DFT results

Calculations on O interstitial in a TiN(001)/monoclinic HfO₂(010)/TiN(001) stack containing 3.7 additional O per nm² (in HfO₂ (monoclinic), d = 6.9 Å from the outer electrode plane at interface 1, 9.4x10^13 cm^-2) with DFT-r2SCAN (remark: one site in one model; the defect moves or rebonds away from this site) yield a charge state q(EF = EF,electrode) of -2 e, a Bader electrons gained by the electrode from the defect of -0.81, a Bader partial charge of O of -1.31 e and a nearest-neighbour distance of the O atom (O–Hf) of 2.010 Å.